## monoclinic gallium(III) oxide, gold at the gallium position (Au<sub>Ga</sub>), on the Ga site with 6 O neighbours at a mean 2.00 Å, net spin 0 μB at charge +2 and 1 μB at charge +1
HSE06 hybrid DFT results
(+1/+2) level relative to the valence band maximum: 1.39 eV
(+1/+2) level's depth below the conduction band minimum: 2.82 eV

## wurtzite gallium nitride, vacancy on the nitrogen sublattice paired with indium at the gallium position (V<sub>N</sub>–In<sub>Ga</sub>), in its lowest form at each charge
r2SCAN meta-GGA results
remark: one charge would lose its carrier to a band; not checked against measurements
(+1/+2) level relative to the valence band maximum: -0.53 eV
d(E<sub>T</sub> − E<sub>V</sub>)/dp, +2/+1 level: -37 meV/GPa
pressure coefficient of the (+2/+1) transition level relative to the conduction band, as depth below the CBM: 72 meV/GPa

## h-boron nitride in P6<sub>3</sub>/mmc, vacancy on the boron sublattice (V<sub>B</sub>), net spin 1 μB at charge -2 and 0 μB at charge -3, in a metastable form at charge -2
r2SCAN meta-GGA results
remark: an unsure charge correction; this method missed its lab check
(-3/-2) level relative to the valence band maximum: 3.84 eV
(-3/-2) level's depth below the conduction band minimum: 0.94 eV

## α-Al2O3 in R-3c, Tc on Al's site, net spin 3 μB at charge +1 and 2 μB at charge 0
HSE06 hybrid DFT results
(0/+1) level relative to the valence band maximum: 3.96 eV
(0/+1) level's depth below the conduction band minimum: 4.15 eV

## F at the Se site of monolayer SnSe in its puckered, phosphorene-type phase (free-standing)
r2SCAN+rVV10+SOC results
remark: one charge is never the lowest in HSE06 (negative U); such values missed their lab check
(0/+1) level relative to the valence band maximum: 1.00 eV
(0/+1) level's depth below the conduction band minimum: 0.30 eV
(+1/0) charge transition level relative to the vacuum level: -3.65 eV
(-1/0) level relative to the valence band maximum: 0.83 eV
(-1/0) level's depth below the conduction band minimum: 0.47 eV
(0/-1) charge transition level relative to the vacuum level: -3.81 eV

## monoclinic hafnia in P2<sub>1</sub>/c, sulfur at the oxygen position paired with fluorine at the oxygen position (S<sub>O</sub>–F<sub>O</sub>), in its lowest form at each charge
DD-r2SCAN results
remark: the pair may not be bound; not checked against measurements
(+1/+3) level relative to the valence band maximum: 2.20 eV
d(E<sub>T</sub> − E<sub>V</sub>)/dp, +3/+1 level: -15 meV/GPa
pressure coefficient of the (+3/+1) transition level relative to the conduction band, as depth below the CBM: 23 meV/GPa

## diamond (carbon), native carbon interstitial paired with substitutional silicon (C<sub>i</sub>–Si<sub>C</sub>), in its lowest form at each charge
r2SCAN meta-GGA results
(-2/0) level relative to the valence band maximum: 3.33 eV
d(E<sub>T</sub> − E<sub>V</sub>)/dp, 0/-2 level: 0 meV/GPa
pressure coefficient of the (0/-2) transition level relative to the conduction band, as depth below the CBM: 5 meV/GPa

## HZO (HfZrO<sub>4</sub>) in P-1, calcium at the zirconium position (Ca<sub>Zr</sub>), an ordered alloy
HSE06 hybrid DFT results
remark: a charge may not be stable; the host's gap may be too narrow
(+1/+2) level relative to the valence band maximum: 0.09 eV
(+1/+2) level's depth below the conduction band minimum: 5.35 eV

## Al<sub>4</sub>Sb<sub>3</sub>As in P-43m, tantalum at the aluminum position (Ta<sub>Al</sub>), an ordered alloy
DD-RSH-CAM results
remark: spin-orbit coupling matters here, and is left out; less sure for a partly filled d or f shell
(0/+1) level relative to the valence band maximum: 0.44 eV
(0/+1) level's depth below the conduction band minimum: 1.03 eV

## ferroelectric lithium niobate in R3c, rhenium at the lithium position (Re<sub>Li</sub>)
HSE06 hybrid DFT results
remark: spin-orbit coupling matters here, and is left out; less sure for a partly filled d or f shell; an unsure finite-size correction; the host's gap is unsure
(+5/+6) level relative to the valence band maximum: 1.99 eV
(+5/+6) level's depth below the conduction band minimum: 3.14 eV

## Pt_ad on free-standing ML GaSe
dielectric-dependent range-separated hybrid r2SCAN results
remark: the same atoms are lower as another defect; such values missed their lab check
(-2/-1) level relative to the valence band maximum: 3.36 eV
(-2/-1) level's depth below the conduction band minimum: 0.38 eV
(-1/-2) charge transition level relative to the vacuum level: -3.44 eV

## rhombohedral bismuth(III) selenide, interstitial argon (Ar<sub>i</sub>)
r2SCAN+rVV10 with HSE06 band edges results
remark: the carriers may be the host's own; a charge may not be stable; a lower state may be missing; the guest may have taken a host atom's site; spin-orbit coupling matters here, and is left out; this method missed its lab check
(0/+2) level relative to the valence band maximum: 0.04 eV
(0/+2) level's depth below the conduction band minimum: 0.77 eV